{"formula": "a-HfO₂ slab with 6.7 surface OH per nm²", "case": "reaction MoO2Br2 → MoO2Br* + Br*, simulation cell cross-section 1.19 nm²", "xc": "r2SCAN+rVV10", "remark": "this method missed its lab check on barriers; a lower path may exist; one patch of a glass that a learned potential made; other bonds change too; the saddle may be that of another motion", "activation energy from the adsorbed state [eV]": 0.66, "ETS relative to the separated reactants [eV]": -1.36}
{"formula": "H-terminated Si(001)-(2×1) except at the reaction site", "case": "reaction GeCl4(g) → GeCl3* + Cl* (dissociative adsorption; GeCl3 goes to the Si atom and Cl to the Ge atom) at neighbouring atoms of two dimers in one row (bare Si and bare Ge), periodic surface cell, 2.36 nm²", "xc": "rev-vdW-DF2//r2SCAN+rVV10", "remark": "r2SCAN+rVV10 missed its lab check on barriers; a lower path may exist", "activation barrier relative to the adsorbed state [eV]": 0.10, "ETS relative to separated reactants [eV]": -0.31, "reverse barrier [eV]": 2.51, "effective energy barrier (largest climb from any state to any later state on the path) [eV]": 0.10}
{"formula": "a-Al₂O₃ slab with 7.2 surface OH per nm²", "case": "reaction SiMe2(C2H4CF3)(NMe2) → SiMe2(C2H4CF3)* + NMe2* (SiMe2(C2H4CF3)(NMe2) = (dimethylamino)dimethyl(3,3,3-trifluoropropyl)silane), simulation cell cross-section 1.11 nm²", "xc": "ωB97M-V//r2SCAN+rVV10", "remark": "r2SCAN+rVV10 missed its lab check on barriers; crowded by its periodic images; one patch of a glass that a learned potential made; other bonds change too; the slab has a lower form", "activation energy from the adsorbed state [eV]": 1.57, "ETS relative to the separated reactants [eV]": -0.02}
{"formula": "a-SiO₂ with 4.1 F atoms/nm²", "case": "etch step (*O)2SiF2 + CH3F(g) → (*O)SiF3 + *OCH3 (CH3F breaking the Si-O back bond), Si site with initial bond lengths Si-F 1.56, 1.58 Å and Si-O 1.60, 1.61 Å, breaking the 1.61 Å bond, 1.45 nm² cell", "xc": "r2SCAN+rVV10", "remark": "this method missed its lab check on barriers; one patch of a glass that a learned potential made; one site of one small amorphous model; the surface is metastable, as it has a lower form", "activation barrier relative to the adsorbed reactants [eV]": 2.36, "TS energy relative to isolated reactants [eV]": 2.02, "reverse barrier [eV]": 2.34, "overall reaction barrier, taken as the greatest climb from any state to one after it [eV]": 2.36}